silanol-terminated SiO2(101) in the α-cristobalite structure, αOH = 4.9 OH/nm² (single silanols only), reaction O-InMe2* + O3 → O-InMe(OOOMe)* (oxidant's insertion; following O-H* + InMe3 → O-InMe2* + CH4; the grafted In is bonded to one O and one OH of the surface), 1.63 nm² supercell
functional: r²SCAN+rVV10
transition-state interatomic distance of the In–O bond made in the reaction: 2.19 angstrom
transition-state interatomic distance of the C–O bond made in the reaction: 2.57 angstrom
d(In–C) at the TS (bond cleaved): 2.76 angstrom
lower bound on the imaginary mode frequency at the first-order saddle point: 107 cm⁻¹